## Sr$_2$MnO$_3$ (space group C2/c, monoclinic)
DFT (PBEsol) results
remark: not the ground state
net moment: 0.83 μB/atom

## Nb5B6 (space group Cmmm), +1.5% uniaxial strain along [010]
WC results
calculated band gap: 0.00 eV

## C$_{17}$H$_{15}$NS$_4$ (space group P1, triclinic)
PBEsol+D3(BJ) results
remark: doubtful: it includes the strain energy of another functional's geometry
energy of formation: 0.15 eV/atom

## MnCoPd$_2$Ni$_2$ (space group P2/m, monoclinic), +0.75% axial strain in the [010] direction
HISS results
remark: doubtful: the cell isn't fully relaxed
volume: 13.9 Å³/atom